First-principles data

crystal	case	functional	remark	result
amorphous-phase HfF4	ligand transfer F* + SiCl(CH3)3 → Cl* + SiF(CH3)3, which hands Cl to a top Hf atom (originally bonded to 6 F), cell area 1.39 nm²	rev-vdW-DF2//r²SCAN+rVV10	r2SCAN+rVV10 missed its lab check on barriers; one site of one small amorphous model	activation energy from the adsorbed state 0.62 eV; transition-state energy relative to the separated reactants -0.09 eV; reverse activation energy from the adsorbed products 0.81 eV; overall activation energy with desorption included, taken as the largest climb from any state to a later one 0.76 eV
α-cristobalite SiO2(101) with 4.9 single silanols per nm²	reaction O-SbCl2* + H2O + H2O → O-SbCl(OH)* + HCl + H2O (co-reactant's ligand exchange; following O-H* + SbCl3 → O-SbCl2* + HCl; the grafted Sb is bonded to one O of the surface), 1.63 nm² cell	RPBE//r²SCAN+rVV10	r2SCAN+rVV10 missed its lab check on barriers; the saddle may be that of another motion	activation energy from the adsorbed state 0.76 eV; transition-state energy relative to the separated reactants 0.11 eV; reverse barrier height with respect to an intermediate 0.38 eV; overall reaction barrier, maximum energy rise from any state to a subsequent state, including product desorption 1.16 eV
Si(100)-(2×1), with one H on each dimer atom	reaction Si-H* + GaMe3 → Si-Me* + GaHMe2 (ligand's swap with surface hydrogen), 1.18 nm² cell	HSE06-D3(BJ)//r²SCAN+rVV10 with a ωB97M-V cluster correction	not checked against measurements	activation energy from the adsorbed state 1.23 eV; transition-state energy relative to the separated reactants 0.75 eV; reverse activation energy relative to the adsorbed products 1.35 eV; effective barrier with desorption included (largest climb from any state to a later one along the reaction path) 1.23 eV
TiN(111), with a full layer of NH in the places of the next N	reaction N-H* + Hf(NEtMe)4 → N-Hf(NEtMe)3* + HNEtMe (first ligand exchange), 0.93 nm² cell	r²SCAN+rVV10	this method missed its lab check on barriers; crowded by its periodic images	activation energy from the adsorbed state 1.13 eV; transition-state energy relative to the separated reactants -0.08 eV; reverse activation energy from the adsorbed products 0.13 eV
fluorinated β-Ga2O3(010), with 11.6 F per nm²	ligand transfer F* + B(NMe2)3 → NMe2* + BF(NMe2)2, which hands NMe2 to a top Ga atom (originally bonded to 3 F and 2 O), 1.37 nm² cell	HSE06-D3(BJ)//r²SCAN+rVV10	r2SCAN+rVV10 missed its lab check on barriers; a lower path may exist; the surface is metastable, as it has a lower form	activation energy from the adsorbed state 0.83 eV; transition-state energy relative to the separated reactants -0.39 eV; reverse activation energy from the adsorbed products 1.36 eV
clean Al(111)	reaction NH3 → NH2* + H* (dissociative adsorption), surface supercell of 1.10 nm²	rev-vdW-DF2//r²SCAN+rVV10	r2SCAN+rVV10 missed its lab check on barriers	activation energy from the adsorbed state 1.26 eV; transition-state energy relative to the separated reactants 0.55 eV; reverse activation barrier Ea(rev) 0.60 eV
bare GaAs(110) surface	reaction Sb(CH3)3(g) → Sb(CH3)2* + CH3* (dissociative adsorption; Sb(CH3)2 goes to the As atom and CH3 to the Ga atom) at two top atoms that face each other across a trough (bare Ga and bare As), surface supercell of 1.35 nm²	r²SCAN+rVV10	this method missed its lab check on barriers; a higher saddle may lie on the way	activation energy from the adsorbed state 1.48 eV; transition-state energy relative to the separated reactants 0.34 eV; reverse activation barrier Ea(rev) 1.08 eV
bare Nb(110)	reaction W(CO)6 → W(CO)5* + CO* (dissociative adsorption), 1.23 nm² cell	rev-vdW-DF2//r²SCAN+rVV10	r2SCAN+rVV10 missed its lab check on barriers; a higher saddle may lie on the way; a lower path may exist; the saddle covers only a later part of the step; the saddle may be that of another motion	activation energy from the adsorbed state 0.90 eV; transition-state energy relative to the separated reactants -5.78 eV
(0001)-oriented beta-Si3N4 with surface concentrations of 6.0 NH2/nm2 and 6.0 NH/nm2	reaction NH2* + H2O2 → OOH* + NH3 (surface group's replacement), simulation cell of area 1.50 nm²	HSE06-D3(BJ)//r²SCAN+rVV10 with a CCSD(T) cluster correction	not checked against measurements; a higher saddle may lie on the way; the saddle covers only part of the step	activation energy from the adsorbed state 1.62 eV; transition-state energy relative to the separated reactants 1.01 eV; reverse activation energy relative to the adsorbed products 1.68 eV
bare AlN(10-10) surface	reaction N2H4 → NHNH2* + H* (dissociative adsorption), surface supercell of 0.93 nm²	r²SCAN+rVV10	this method missed its lab check on barriers	activation energy from the adsorbed state 0.07 eV; transition-state energy relative to the separated reactants -2.61 eV; reverse activation barrier Ea(rev) 0.70 eV
Ge(100)-(2×1), with one H on each dimer atom	reaction Ge-H* + AlCl3 → Ge-AlCl2* + HCl (ligand exchange on a hydrogen-ended surface), 1.28 nm² cell	HSE06-D3(BJ)//r²SCAN+rVV10	not checked against measurements; a higher saddle may lie on the way; other bonds change too	activation energy from the adsorbed state 1.38 eV; transition-state energy relative to the separated reactants 0.33 eV; reverse activation energy from the adsorbed products 0.41 eV; overall reaction barrier, maximum energy rise from any state to a subsequent state, including product desorption 1.57 eV
amorphous phase of HfSiO4	reaction Si-O + H2S → Si-SH + H-O of one molecule with one Si-O bond, for the bond with the lowest-energy transition state found	r²SCAN on r²SCAN+rVV10 geometries	barely checked against measurements; a learned potential made the glass; probably about 0.2 eV too low, to judge by coupled cluster on molecules; the search is unsure in glasses with a metal; the molecule may have easier ways to react; the attacked bond doesn't fully break; a higher saddle may lie on the way; includes the molecule's move from another atom, where it may react more easily	ΔE‡ relative to the molecule's lowest minimum beside the bond 0.58 eV
bare (0001) face of alpha-phase Al2O3	ligand transfer O* + TiF4 → O-TiF3* + F*, which hands F to a top Al atom (originally bonded to 3 O), cell area 1.37 nm²	rev-vdW-DF2//r²SCAN+rVV10	not checked against measurements; a higher saddle may lie on the way	activation energy from the adsorbed state 0.08 eV; transition-state energy relative to the separated reactants -3.89 eV; barrier height for the reverse reaction 0.17 eV
sphalerite-type ZnS(110) with one H2S per topmost Zn, of which one third are split into SH and H	etch step *Zn + *SH + HCl(g) + H2O(g) → *Zn-Cl + H2O(g) + H2S(g) (HCl turning SH into H2S, with H2O as the proton's relay), cell area 1.22 nm²	rev-vdW-DF2//r²SCAN+rVV10	not checked against measurements; the reference surface relaxed to a lower form	activation energy from the adsorbed state 0.57 eV; transition-state energy relative to the separated reactants -0.30 eV; energy barrier of the back reaction from an intermediate 0.10 eV
LaCl3(10-10)	ligand transfer Cl* + Al(CH3)3 → CH3* + AlCl(CH3)2, which hands CH3 to a top La atom (originally bonded to 8 Cl), 1.96 nm² cell	HSE06-D3(BJ)//r²SCAN+rVV10	r2SCAN+rVV10 missed its lab check on barriers; a lower path may exist	activation energy from the adsorbed state 1.41 eV; transition-state energy relative to the separated reactants 0.38 eV; reverse activation energy from the adsorbed products 0.08 eV; overall activation energy with desorption included, taken as the largest climb from any state to a later one 2.08 eV
amorphous ZnSnO3	reaction Zn-O + NH3 → Zn-NH2 + H-O of one molecule with one Zn-O bond, at one 2.1 Å bond picked as typical, with the attacked Zn bonded to 6 O, and the leaving O to 3 Zn and 1 Sn at angles of 89°, 107° and 148° to the bond	rev-vdW-DF2 on r²SCAN+rVV10 geometries	barely checked against measurements; a learned potential made the glass; other bonds change too; probably about 0.2 eV too low, to judge by coupled cluster on molecules; the search is unsure in glasses with a metal; includes the molecule's move from another atom, where it may react more easily	ΔE‡ relative to the molecule's lowest minimum beside the bond 0.54 eV
clean (001) face of ZrO2 in the monoclinic phase	etch step *OH + *OH → *O + H2O(g) (H2O forming from OH and a neighbouring OH; once the site has reacted with 2 HCl), in-plane cell area of 1.07 nm²	HSE06-D3(BJ)//r²SCAN+rVV10	not checked against measurements; the initial surface may have a lower form; the surface is metastable, as it has a lower form	activation energy 1.31 eV; effective barrier (largest energy rise from an earlier to a later state along the pathway, including desorption) 1.77 eV
bare InAs(110) surface	etch step *InF + F2(g) → *InF-F + F (on 1 As), where F is shared with In (F2 splitting its F-F bond; once the site has reacted with 1 F2), cell area 1.57 nm²	rev-vdW-DF2//r²SCAN+rVV10	not checked against measurements; a barrierless path may exist; a higher saddle may lie on the way; a lower path may exist; the saddle covers only a later part of the step	activation energy referenced to the starting configuration of the path 0.20 eV; transition-state energy relative to the separated reactants -5.29 eV
pristine tetragonal SrTiO3(001) with TiO2 termination	etch step Br2(g) → Br (on 1 O) + Br (on 1 Ti) (Br2 breaking its Br-Br bond), cell area 1.21 nm²	HSE06-D3(BJ)//r²SCAN+rVV10	not checked against measurements; a lower path may exist	activation energy from the adsorbed state 0.29 eV; transition-state energy relative to the separated reactants -0.53 eV; barrier height for the reverse reaction 0.47 eV
otherwise clean Si0.5Ge0.5(001)-2×1, strained to the lattice of Si (−2.0%)	reaction AlCl2* → AlCl* + Cl* (decomposition of an adsorbed fragment; the group's Cl moves to a surface Si atom that is two bonds from its site, and its Al atom bonds to a surface Si atom that is bonded to its site) at the two atoms of one dimer (Si-AlCl2 and Si-Cl), 2.36 nm² cell	r²SCAN+rVV10	this method missed its lab check on barriers; one random arrangement of the alloy; the surface rearranged as it relaxed	activation energy 0.06 eV; reverse activation barrier Ea(rev) 0.00 eV
bare rutile-phase TiO2(110) slab	etch step SF6(g) → F (on 1 Ti) + SF5 (on 1 O) (SF6 breaking its S-F bond), cell area 1.15 nm²	r²SCAN+rVV10	not checked against measurements; its electronic state is in doubt; sensitive to the slab's thickness; the saddle may be that of another motion	activation energy from the adsorbed state 2.05 eV; transition-state energy relative to the separated reactants 1.56 eV; barrier height for the reverse reaction 3.20 eV; max_(i<j) (Ej − Ei) along the reaction path 2.05 eV
clean Rh(111)	reaction NH3 → NH2* + H* (dissociative adsorption), surface supercell of 0.99 nm²	r²SCAN+rVV10	this method missed its lab check on barriers; r2SCAN+rVV10's magnetism here may be an artefact	activation energy from the adsorbed state 1.39 eV; transition-state energy relative to the separated reactants 0.15 eV; reverse activation barrier Ea(rev) 1.29 eV
hydroxylated rutile SnO2(110), with 4.7 terminal OH and 4.7 bridging OH per nm²	etch step *Sn + *OH + HF(g) + HF(g) → *Sn-F + HF(g) + H2O(g) (HF turning OH into H2O, with a second HF as the proton's relay), in-plane cell area of 1.29 nm²	r²SCAN+rVV10	not checked against measurements; sensitive to the slab's thickness	activation energy from the adsorbed state 0.77 eV; transition-state energy relative to the separated reactants -0.51 eV; reverse activation energy relative to the adsorbed products 0.99 eV; effective barrier (largest energy rise from an earlier to a later state along the pathway, including desorption) 1.29 eV
clean InP(111)A-(2×2) surface	reaction Zn(CH3)2(g) → ZnCH3* + CH3* (dissociative adsorption; ZnCH3 goes to the P atom and CH3 to the In atom) at two bonded surface atoms (bare In and bare P), surface supercell of 1.80 nm²	RPBE//r²SCAN+rVV10	r2SCAN+rVV10 missed its lab check on barriers	activation energy from the adsorbed state 0.19 eV; transition-state energy relative to the separated reactants 0.43 eV; reverse activation barrier Ea(rev) 1.31 eV; ΔE‡_overall, largest rise from any state to a subsequent one 0.43 eV